[DFT-r2SCAN] triclinic CuLi11Nb4O48Te8Zr4 (P1), gap: HSE06, wavelength: 589, thickness: 500: calculated E_P at the smallest direct gap = 0.01 eV
[r2SCAN+D4] rhombohedral C2GeLu4 (R-3m): E_f = -0.61 eV atom⁻¹
[DFT-r2SCAN] orthorhombic AlBeO5ScZn (Pbam): calculated lowest direct bandgap = 4.03 eV
[DFT-r2SCAN] orthorhombic C2GdKO6 (Pmc2_1): K_0 = 61 GPa
[DFT-r2SCAN] orthorhombic Hf2LuNO4 (100) surface (Cmcm): specific surface energy = 1.24 J m⁻²
[DFT-r2SCAN] tetragonal GeTa3 (P4/nmm): E_f = -0.10 eV atom⁻¹
[DFT-HSE06] monoclinic Li10Mg2O7 (C2/m): cell volume per atom = 9.1 A^3/atom
[DFT-r2SCAN] triclinic K2OPbTe (011) surface (P-1): specific surface energy = 0.14 J m⁻²
[r2SCAN+rVV10] AgHgCd2InTeS4 (P1): E_f = -0.51 eV atom⁻¹
[DFT-r2SCAN] monoclinic MgO6Sr2Te (110) surface (C2/m): specific surface energy = 1.41 J m⁻²
[DFT-r2SCAN] hexagonal GeMnTa (10-11) surface (P-62m): specific surface energy = 2.20 J m⁻²
[DFT-r2SCAN] orthorhombic Fe2MnSi3 (Cmmm): calculated bandgap = 0.00 eV